At the transition-state theory on PBEsol level, one adsorbed Ir atom at an A-type step (square microfacet) of Ir(111) with an alternating Ir–Mn step edge (remark: the same calculation in r2SCAN+rVV10 missed its lab check on barriers; the adatom is metastable, as it's lower once it enters or rearranges the surface; the added element's arrangement is assumed) shows a rate per path of descending the step by a hop (25 °C) of 0.0082 s⁻¹, a rate per path of descending the step by a hop (100 °C) of 6.5 s⁻¹, a rate per path of descending the step by a hop (250 °C) of 13000 s⁻¹ and a rate per path of descending the step by a hop (400 °C) of 910000 s⁻¹. At the transition-state theory on RPBE with r²SCAN+rVV10's prefactor level, a single copper adatom at the B-type step edge, with its triangular microfacet, on gold (111) (remark: the same calculation in r2SCAN+rVV10 missed its lab check on barriers) shows a rate per path of descending the step by a hop (25 °C) of 6.9e+06 s⁻¹, a rate per path of descending the step by a hop (100 °C) of 9.2e+07 s⁻¹, a rate per path of descending the step by a hop (250 °C) of 1.8e+09 s⁻¹ and a rate per path of descending the step by a hop (400 °C) of 9.1e+09 s⁻¹. According to transition-state theory on PBEsol, one adsorbed Rh atom at a B-type step (triangular microfacet) of Rh(111) with an alternating Rh–Ag step edge (remark: the same calculation in r2SCAN+rVV10 missed its lab check on barriers; the adatom is metastable, as it's lower once it enters or rearranges the surface; the added element's arrangement is assumed) has a rate per path of descending the step by a hop (25 °C) of 3.3e-13 s⁻¹, a rate per path of descending the step by a hop (100 °C) of 3.4e-08 s⁻¹, a rate per path of descending the step by a hop (250 °C) of 0.017 s⁻¹ and a rate per path of descending the step by a hop (400 °C) of 26 s⁻¹. According to transition-state theory on PBEsol with r²SCAN+rVV10's prefactor, a single Ni adatom at a close-packed step of Mo(110) (remark: the same calculation in r2SCAN+rVV10 missed its lab check on barriers) has a rate per path of descending the step by a hop (25 °C) of 0.0051 s⁻¹, a rate per path of descending the step by a hop (100 °C) of 4.3 s⁻¹, a rate per path of descending the step by a hop (250 °C) of 9300 s⁻¹ and a rate per path of descending the step by a hop (400 °C) of 660000 s⁻¹.